First-principles data

Q: What does rev-vdW-DF2 give for rhombohedral SnCd4S4Se (space group R3m, No. 160) (in the SnGe4S4Se lattice) (remark: doubtful: the result may have an error that comes from the set-up or the analysis)?
A: The mean distance between the Cd site and its first-shell neighbors is 2.750 angstrom.

Task: estimate the r²SCAN result for monoclinic ordered CdS0.25Se0.25Te0.5 (space group Pm, No. 6).
Answer: mean distance between the Cd site and its first-shell neighbors 3.102 angstrom